According to GGA-PBEsol, VMnAl₂B₂ (space group Amm2) (biaxial ε_∥ = +1%, (001) plane) has a lattice parameter a of 2.987 Å, a lattice constant b of 3.055 Å, a unit-cell parameter c of 13.68 Å, a ρ_calc of 4.828 g/cc, a mean nearest-neighbour distance of 2.042 Å and a shortest B nearest-neighbour distance of 1.732 Å.